DFT results

* stishovite (SiO2) (space group P42/mnm): non-SCC DFTB (tight binding) energy relative to the C2/c structure 165.4 meV/atom